According to r2SCAN meta-GGA, AgAlTa [P2<sub>1</sub>/m, monoclinic] has a reflection dip wavelength λ<sub>dip</sub> of 740 nm and a reflectance at the dip of 50 %.
According to r2SCAN+rVV10, BaBr<sub>6</sub>InRb [P-31c, trigonal] has a first-neighbor distance r(In–Br) of 2.69 Å, a first-neighbor distance r(Ba–Br) of 3.22 Å and a first-neighbor distance r(Rb–Br) of 3.37 Å.
According to r2SCAN meta-GGA, FeIn<sub>2</sub>La<sub>6</sub> [I4/mmm, tetragonal] has a calculated bandgap energy of 0.0 eV.
At the r2SCAN+rVV10 level, I<sub>7</sub>KNa<sub>2</sub>Sn<sub>2</sub> [Imm2, orthorhombic] shows an energy above the convex hull of 45 meV/atom, a cohesive energy of the solid of 2.68 eV atom⁻¹, a calculated density of 4.11 g/cm3 and a formation energy with SOC of -0.975 eV atom⁻¹.
According to r2SCAN+U+rVV10, Cl<sub>7</sub>K<sub>3</sub>V<sub>2</sub> [I4/mmm, tetragonal] has an energy above the convex hull of 29 meV/atom and a calculated density of 2.54 g/cm3.
According to r2SCAN meta-GGA, Nb5Te [Cmmm] has a tellurium electric field gradient (V<sub>zz</sub>) of -12.1 ×10²¹ V/m² and a Te-site field-gradient asymmetry parameter of 0.31.
At the r2SCAN meta-GGA level, Al<sub>2</sub>BCaFe<sub>2</sub> [P4/mmm, tetragonal] shows a R at λ = 450 nm of 40 %, a R at λ = 550 nm of 42 %, a R at λ = 633 nm of 44 % and a R at λ = 650 nm of 44 %.
According to r2SCAN+U, Br<sub>6</sub>CsNpTl [P-31c, trigonal] has a bromine electric field gradient (V<sub>zz</sub>) of 13.1 ×10²¹ V/m², a Br-site field-gradient asymmetry parameter of 0.33, a Br quadrupolar coupling magnitude of 97.8 MHz and a highest zero-field quadrupole resonance frequency of the Br nuclei of 49.8 MHz.
At the r2SCAN+rVV10 level, C<sub>6</sub>H<sub>12</sub>FeN<sub>8</sub>O<sub>8</sub> [P-1, triclinic] shows a bandgap pressure coefficient α<sub>P</sub> of -52.8 meV/GPa, a calculated change in band gap per unit volumetric strain of 0.90 eV, a calculated logarithmic volume derivative of the minimum direct bandgap of 0.78 eV and a K of 17.1 GPa.
At the r2SCAN+U+rVV10 level, Br<sub>8</sub>Mn<sub>2</sub>PuRb [P-3, trigonal] shows a magnitude of the Mn spin magnetic moment with spin-orbit coupling of 4.36 Bohr magnetons and a magnitude of the Pu spin magnetic moment with spin-orbit coupling of 4.65 Bohr magnetons.
At the r2SCAN meta-GGA level, PtSeY<sub>2</sub> [R-3m, rhombohedral] shows a formation energy per atom of -1.6 eV atom⁻¹.
According to r2SCAN meta-GGA, Al<sub>5</sub>Co<sub>4</sub>Ir [P4/mmm, tetragonal] has a magnitude of the Co spin magnetic moment with spin-orbit coupling of 0.57 Bohr magnetons.
At the r2SCAN meta-GGA level, Al<sub>7</sub>Zr<sub>6</sub> [R-3m, rhombohedral] shows a plasma frequency of 2.27 eV, a v<sub>F</sub>,rms of 2.62 ×10⁵ m/s, an electrical resistivity times electron MFP of 27.9 ×10⁻¹⁶ Ω m², a minimum plasma frequency of 2.11 eV, a largest principal plasma frequency of 2.56 eV and a ρ<sub>0λ</sub> along the best axis of 24.0 ×10⁻¹⁶ Ω m².
According to r2SCAN meta-GGA, Co<sub>3</sub>YZr<sub>2</sub> [P4/mmm, tetragonal] has a calculated bandgap energy of 0.0 eV.
At the r2SCAN shifted to the HSE06 gap level, SbO2F [Cc] shows an optical absorption edge at 1 μm⁻¹ (direct transitions only) of 3.46 eV, a calculated onset energy in excess of the band gap E<sub>g</sub> of 0.23 eV, an optical absorption edge at 10 μm⁻¹ (direct transitions only) of 4.25 eV, an α at 589 nm (direct transitions only) of 0.00 per μm and a maximum theoretical PV efficiency for a 0.5-micrometer-thick absorber (direct absorption only) of 1.5 %.
According to r2SCAN meta-GGA, Cu<sub>2</sub>Si [P-62m, hexagonal] has an imaginary part of the interband dielectric function at 0.5 eV of 134, an imaginary part of the interband dielectric function at 0.75 eV of 75, an imaginary part of the interband dielectric function at 1 eV of 43, an imaginary part of the interband dielectric function at 1.25 eV of 32, an imaginary part of the interband dielectric function at 1.5 eV of 24 and an imaginary part of the interband dielectric function at 2 eV of 21.
According to r2SCAN+U, Ru-1212 (Cu<sub>2</sub>EuO<sub>8</sub>RuSr<sub>2</sub>) [P4/mmm, tetragonal] has a maximum spin moment within an atomic sphere of 6.03 Bohr magnetons.
According to r2SCAN meta-GGA, TiMoGaC [P-6m2] has a first-neighbor distance r(Ti–C) of 2.09 Å, a first-neighbor distance r(Mo–C) of 2.12 Å, a first-neighbor distance r(Mo–Ga) of 2.75 Å and a first-neighbor distance r(Ti–Ga) of 2.79 Å.
At the r2SCAN meta-GGA level, AgAuO<sub>2</sub> [Pmna, orthorhombic] shows an average Bader charge of Ag of 0.67 e, an average Bader charge of Au of 1.14 e and an average Bader charge of O of -0.90 e.
According to r2SCAN+rVV10, C<sub>24</sub>H<sub>32</sub>CuN<sub>8</sub>O<sub>4</sub>S<sub>2</sub> [P-1, triclinic] has a C<sub>11</sub> of 28.3 GPa, a C<sub>12</sub> of 8.9 GPa, a C<sub>13</sub> of 10.1 GPa, a C<sub>22</sub> of 28.6 GPa, a C<sub>23</sub> of 13.0 GPa and a C<sub>33</sub> of 26.7 GPa.
At the r2SCAN meta-GGA level, Ge<sub>3</sub>Ir<sub>4</sub>La<sub>2</sub>Ti [P-4m2, tetragonal] shows an imaginary part of the interband dielectric function at 0.5 eV of 53, an imaginary part of the interband dielectric function at 0.75 eV of 37, an imaginary part of the interband dielectric function at 1 eV of 24, an imaginary part of the interband dielectric function at 1.25 eV of 19, an imaginary part of the interband dielectric function at 1.5 eV of 15 and an imaginary part of the interband dielectric function at 2 eV of 17.
At the r2SCAN meta-GGA level, PdZn<sub>2</sub>Zr<sub>2</sub> [P4/mbm, tetragonal] shows an unscreened Drude plasma energy of 3.34 eV, a smallest principal Drude plasma energy ħω_p of 2.37 eV, a lowest volume plasmon energy E<sub>p</sub> of 14.50 eV, a localised surface plasmon Q factor (−ε<sub>1</sub>/ε<sub>2</sub>) for 633 nm light of 0.13, a solar absorptance at zero transmittance of 44 % and a daylight transmittance of a 10 nm film of 27 %.
According to r2SCAN+U, Br<sub>6</sub>In<sub>2</sub>LiNp [P2<sub>1</sub>/c, monoclinic] has a cell volume per atom of 32 A^3/atom.
At the r2SCAN meta-GGA level, Ni<sub>3</sub>Pt<sub>4</sub>Rh [I4/mmm, tetragonal] shows an imaginary part of the interband dielectric function at 0.5 eV of 109, an imaginary part of the interband dielectric function at 0.75 eV of 82, an imaginary part of the interband dielectric function at 1 eV of 66, an imaginary part of the interband dielectric function at 1.25 eV of 44, an imaginary part of the interband dielectric function at 1.5 eV of 37 and an imaginary part of the interband dielectric function at 2 eV of 25.